Al19.2Si14.6La4.6O55.5N6.2 glass / a learned potential / density 3.245 g cm⁻³ / number density (ρN) 76.98 atoms/nm³ / average coordination number of the cations 4.525
(Hf0.65Si0.35)O2 glass / r2SCAN with HSE06's shift (remark: a learned potential made the glass) / calculated Tauc-plot optical bandgap 5.75 eV / index of refraction at 633 nm 1.873
Al-Nb-O glass (cation ratio Al:Nb = 61:39) / r2SCAN (remark: a learned potential made the glass) / zero-frequency dielectric constant 13.4
In-Mg-Zn-O glass (cation ratio In:Mg:Zn = 61:20:19) / r2SCAN (remark: a learned potential made the glass) / zero-frequency dielectric constant 14.4